Computed values

CaMn2As2 (P-3m1, trigonal); MS-B86bl (remark: not the ground state); N(E) within ~0.2 eV of EF: 0.388 states/eV per atom; spin polarization around the Fermi energy: -40.41 %; maximum local spin moment: 4.301 μ_B
AgCuSi (P-6m2, hexagonal); PBEsol; N(E) within ~0.2 eV of EF: 0.282 states/eV per atom; Fermi velocity averaged over the Fermi surface: 8.108 10⁵ m/s; G_Hill: 13.92 GPa; Young's modulus (Voigt–Reuss–Hill average): 40.28 GPa; C11: 202.2 GPa; C12: 118.9 GPa
Ti4InGeN2 (P-6m2, hexagonal); AM05 (remark: doubtful: it includes the strain energy of another functional's geometry); formation energy: -1.34 eV per atom
CrZnAl2 (I-4m2, tetragonal); HSE06; Poisson's ratio (Voigt–Reuss–Hill average): 0.211; longitudinal wave speed cL in a polycrystal: 7.104 km s⁻¹; speed of sound (shear waves, polycrystal): 4.298 km s⁻¹; Debye temperature from elastic wave velocities: 594.9 K
Co2NiCu3Sn6 (R-3, rhombohedral); r²SCAN; a: 6.950 angstrom; c-axis lattice parameter: 15.16 angstrom; crystallographic density Dx: 8.477 g/cm^3; average nearest-neighbour interatomic distance: 2.550 angstrom; d_min(Sn–first shell): 2.577 angstrom; longest Sn–X distance (X = first-shell neighbor): 2.708 angstrom
B2 PdAl (Pm-3m, cubic); MEAM (force field) (remark: without LO-TO splitting); highest phonon wavenumber at q = 0 (without LO–TO splitting): 258 cm⁻¹
Ta2V2CN3 (P3m1, trigonal); LDA; N(E) within ~0.2 eV of EF: 0.435 states/eV per atom
La3RhZn2 (P4/mmm, tetragonal); HISS+SOC; cell volume per atom: 25.7 Å^3/atom
ordered In0.5Al0.5P0.5As0.5 (P3m1, trigonal), at a pressure of 3 GPa; HSE06; calculated bandgap: 2.16 eV
Zr2Nb2Pd (I4/mmm, tetragonal); LDA; calculated bandgap: 0.00 eV
Y2HfO5 (Cmcm, orthorhombic); HSEsol+SOC; calculated bandgap: 5.67 eV
TaHfC2 (R3m, rhombohedral); RPA@r²SCAN (remark: doubtful: it includes the strain energy of another functional's geometry); formation energy: -0.63 eV per atom